InFeHf2 (P4/mmm) by HSE06 → average DOS within approximately ±0.2 eV of the Fermi level 0.526 states/eV per atom, G_Hill 61.89 GPa, Hill-averaged Young's modulus 159.2 GPa, C11 277.0 GPa, C12 44.09 GPa, C13 73.63 GPa
Cu3Ti (Pm-3m) by EAM (force field) → incompressibility 74 GPa
AlCu4Sc5 (P4/mmm), +1.5% uniaxial strain parallel to [100] by r2SCAN+D3(BJ)-ATM → average DOS within approximately ±0.2 eV of the Fermi level 0.656 states/eV per atom
carbon diselenide (Pna21) by LDA → ΔE relative to Pnma 3.87 meV atom⁻¹
Pb2HfSrO6 (F-43m) by HSE06 → formation energy from the elements -2.07 eV atom⁻¹
lanthanum gallate (Pm-3m) by DD-RSH-CAM → theoretical band gap E_g 5.55 eV; vs experiment: LaGaO3 (orthorhombic perovskite, Pnma): band gap = 4.4 eV
LiMg3Ba4 (P4/mmm) by PET-OMAD-S (machine-learned potential) → formation energy from the elements -0.02 eV atom⁻¹
MgMnTeO6 (P312), at 6 GPa by PBEsol (remark: not the ground state) → magnetic moment per atom 0.33 Bohr magnetons per atom